When the initial uptake of methylsilane with no inhibitor on Si(100)-(2×1), with one H on each dimer atom versus amorphous SiO2 with 4.1 OH per nm² (precursor at 10 Pa) is calculated with transition-state theory on ωB97M-V//r2SCAN+rVV10 (no better than guessing on published processes) (remark: r2SCAN+rVV10 missed its lab check on sticking probabilities; first steps on ideal surfaces, not a film's selectivity; one patch of a glass that a learned potential made; the slab has a lower form; this approach missed its lab check on selectivity), the log10 uptake rate ratio (H-terminated Si/SiO2) at 400 °C is -4.8, the log10 uptake rate ratio (H-terminated Si/SiO2) at 500 °C is -3.9 and the log10 uptake rate ratio (H-terminated Si/SiO2) at 600 °C is -3.5.